## interstitial H near the interface of SiO2 on Si(001) under 1.5% biaxial tension, 8.2 Å into the Si from interface 1, bonded to 2 Si at charge +1, bonded to 1 Si at charge -1
DFT-r2SCAN results
remark: one site in one model; one charge is only metastable; the same calculation in HSE06 missed its lab check
trap energy E$_{T}$ − E$_{V}$ for the 0/-1 transition, referenced to the Si valence band: 0.52 eV